Computed values

| compound | space group | system | theory | result | expt. |
|---|---|---|---|---|---|
| VGe₂As | - | 2D slab, biaxial in-plane strain ε = +1% | MACE-MPA-0 (machine-learned potential) | energy difference ΔE with respect to the unstrained lattice 1.079 meV atom⁻¹; avg. in-plane σ2D (tension > 0) 0.527 N/m | - |
| rhombohedral CuZn | R3̄m, no. 166 | - | MACE-MPA-0 (machine-learned potential) | ΔEf -0.1 eV atom⁻¹ | CuZn (Pm-3m): formation enthalpy -23 kJ/mol, or -0.12 eV/atom |